zinc metagermanate ilmenite, cobalt incorporated on the zinc sublattice, 12.5% Co | r²SCAN | net spin moment of the cell: 3 μB | largest spin moment on one atom: 2.615 μB